DFT results

Crystal & Case & Functional & Remark & H binding energy, E$_{F}$ at the top of the GaN valence band, reference interstitial H 4.6 Å into amorphous SiO$_{2}$, positive when bound [eV] \\
\hline
O vacancy with added H near the SiO$_{2}$/GaN(1-100) interface & at a depth of 0.7 Å in amorphous SiO$_{2}$ from interface 1 & DFT-HSE06 & one site in one model; the passivant doesn't stay bonded at the defect; not checked against measurements & -0.26 \\